Computed values

Crystal; Symmetry; Case; Method; Remark; Highest zone-center phonon [cm-1]
tetragonal PbSiGe6; I-4, tetragonal; +3% biaxial strain in the (001) plane, other dimensions held; PET-OMAD-S (machine-learned potential); without LO-TO splitting; 318
rhombohedral In3Al4P4As3; R3m, rhombohedral; -; PET-OMat-S (machine-learned potential); without LO-TO splitting; 435
rhombohedral InGa3VSb5; R3m, rhombohedral; -; PET-OMat-S (machine-learned potential); without LO-TO splitting; 231
tetragonal Ni5SiAs; P4/mmm, tetragonal; -; GGA-PBEsol; without LO-TO splitting; 329
cubic LaZr3N4; Pm-3m, cubic; -; GGA-PBEsol; without LO-TO splitting; 567
omega-Nb; P6/mmm; -; GGA-PBEsol; without LO-TO splitting; 199
rhombohedral BaAuNiGa; R3m, rhombohedral; -; MACE-MPA-0 (machine-learned potential); without LO-TO splitting; 175
cubic rubidium magnesium chloride; -; -; GGA-PBEsol; without LO-TO splitting; 277